At the PET-OMat-S (machine-learned potential) level, orthorhombic MnFe₃PtNi₃ (Imm2) shows a lowest optical phonon at the zone centre (negative if imaginary) of 113.3 cm⁻¹.
At the mBEEF level, rhombohedral RbNa₂Au₃BiP (R3m) shows a volume of 26.0 Å³/atom.